Computed values

| formula | system | theory | remark | log10 of the rate coefficient in s⁻¹ for crossing the barrier out of the adsorbed state at 300 °C | log10 of the rate coefficient in s⁻¹ for crossing the barrier out of the adsorbed state at 400 °C |
|---|---|---|---|---|---|
| silanol-terminated SiO2(101) in the α-cristobalite structure, α_OH = 4.9 OH/nm² (single silanols only) | reaction O-SiHCl2* + H2O → O-SiHCl(OH)* + HCl (co-reactant's ligand exchange; following O-H* + SiHCl3 → O-SiHCl2* + HCl; the grafted Si is bonded to one O of the surface), 1.63 nm² surface cell | transition-state theory on r2SCAN+rVV10 | this method missed its lab check on barriers | 8.3 | 8.9 |